Calculations on tetragonal Cs2K3AuO2Te (P-4m2) with SevenNet-0 (machine-learned potential) yield an elastic constant C44 of 3.05 GPa, a Poisson's ratio (Hill average) of 0.334, a longitudinal speed of sound in a polycrystal of 2.582 km/s, a transverse speed of sound in a polycrystal of 1.288 km/s and an elastic Debye temperature of 131.7 K.
With PET-OMat-S (machine-learned potential), we obtain for Sc2Rh4ZnGe (R-3m) an elastic constant C44 of 65.17 GPa, a Poisson's ratio (Hill average) of 0.309, a longitudinal speed of sound in a polycrystal of 5.359 km/s, a transverse speed of sound in a polycrystal of 2.817 km/s and an elastic Debye temperature of 379.1 K.
Calculations on Cs4KCuO2Se (P4/mmm) with SevenNet-l3i5 (machine-learned potential) yield an elastic constant C44 of 5.42 GPa, a Poisson's ratio (Hill average) of 0.331, a longitudinal speed of sound in a polycrystal of 2.781 km/s, a transverse speed of sound in a polycrystal of 1.399 km/s and an elastic Debye temperature of 142.0 K.
With PET-MAD-S 1.6+D3(BJ) (machine-learned potential), we obtain for trigonal Cd5ZnS4Te2 (P3m1) an elastic constant C44 of 12.48 GPa, a Poisson's ratio (Hill average) of 0.373, a longitudinal speed of sound in a polycrystal of 3.773 km/s, a transverse speed of sound in a polycrystal of 1.697 km/s and an elastic Debye temperature of 190.3 K.
With EAM (force field), we obtain for trigonal Zr2PdNi3Al2 (P3m1) an elastic constant C44 of 29.27 GPa, a Poisson's ratio (Hill average) of 0.419, a longitudinal speed of sound in a polycrystal of 4.603 km/s, a transverse speed of sound in a polycrystal of 1.715 km/s and an elastic Debye temperature of 229.0 K.
Calculations on tetragonal Mn2Fe3Ni5 (P4/mmm) with MEAM (force field) yield an elastic constant C44 of 74.91 GPa, a Poisson's ratio (Hill average) of 0.326, a longitudinal speed of sound in a polycrystal of 5.649 km/s, a transverse speed of sound in a polycrystal of 2.869 km/s and an elastic Debye temperature of 423.2 K.
Calculations on rhombohedral Sc3Fe2Co6Ni (R-3m) with PET-OMat-S (machine-learned potential) yield an elastic constant C44 of 43.77 GPa, a Poisson's ratio (Hill average) of 0.328, a longitudinal speed of sound in a polycrystal of 5.327 km/s, a transverse speed of sound in a polycrystal of 2.695 km/s and an elastic Debye temperature of 379.2 K.
Calculations on TaTi5Pt2 (P-4m2) (on the lattice of TaTi5Fe2) with EAM (force field) yield an elastic constant C44 of 16.93 GPa, a Poisson's ratio (Hill average) of 0.400, a longitudinal speed of sound in a polycrystal of 4.755 km/s, a transverse speed of sound in a polycrystal of 1.944 km/s and an elastic Debye temperature of 258.4 K.
With rev-vdW-DF2, we obtain for trigonal MgAl2SnO6 (P-3m1) an elastic constant C44 of 43.85 GPa and a Poisson's ratio (Hill average) of 0.227.
With PET-MAD-S 1.6 (machine-learned potential), we obtain for tetragonal Ag5Li3 (P4/mmm) an elastic constant C44 of 28.40 GPa, a Poisson's ratio (Hill average) of 0.274, a longitudinal speed of sound in a polycrystal of 3.174 km/s, a transverse speed of sound in a polycrystal of 1.772 km/s and an elastic Debye temperature of 225.4 K.
With EAM (force field), we obtain for Fe3Co3Ni4 (P3m1) an elastic constant C44 of 43.78 GPa, a Poisson's ratio (Hill average) of 0.341, a longitudinal speed of sound in a polycrystal of 5.054 km/s, a transverse speed of sound in a polycrystal of 2.481 km/s and an elastic Debye temperature of 370.6 K.
With MACE-MPA-0 (machine-learned potential), we obtain for tetragonal Zr4NbN4 (I4/m) an elastic constant C44 of 90.86 GPa, a Poisson's ratio (Hill average) of 0.294, a longitudinal speed of sound in a polycrystal of 6.960 km/s, a transverse speed of sound in a polycrystal of 3.759 km/s and an elastic Debye temperature of 529.6 K.
With PET-OMat-S (machine-learned potential), we obtain for hexagonal ordered Mg2PdGa0.5Al0.5 (P-6m2) an elastic constant C44 of 40.23 GPa, a Poisson's ratio (Hill average) of 0.270, a longitudinal speed of sound in a polycrystal of 5.304 km/s, a transverse speed of sound in a polycrystal of 2.979 km/s and an elastic Debye temperature of 374.6 K.
Calculations on YAgCuIn (F-43m) with vdW-DF3-opt1 yield an elastic constant C44 of 41.55 GPa, a Poisson's ratio (Hill average) of 0.350, a longitudinal speed of sound in a polycrystal of 4.054 km/s, a transverse speed of sound in a polycrystal of 1.945 km/s and an elastic Debye temperature of 243.6 K.
With GFN1-xTB (tight binding), we obtain for VRu8 (I4/mmm) an elastic constant C44 of 208.9 GPa, a Poisson's ratio (Hill average) of 0.211, a longitudinal speed of sound in a polycrystal of 6.028 km/s, a transverse speed of sound in a polycrystal of 3.647 km/s and an elastic Debye temperature of 505.7 K.
With PET-OMAD-S (machine-learned potential), we obtain for tetragonal Cd3Lu4Ga (P4/mmm) an elastic constant C44 of 45.29 GPa, a Poisson's ratio (Hill average) of 0.330, a longitudinal speed of sound in a polycrystal of 3.204 km/s, a transverse speed of sound in a polycrystal of 1.613 km/s and an elastic Debye temperature of 190.0 K.